{"formula": "C6H38B2MgN18", "sg": "R-3", "xc": "r2SCAN+rVV10 shifted to the HSE06 gap", "ordinary refractive index at 589 nm": 1.64, "RI at 589 nm (along c)": 1.66}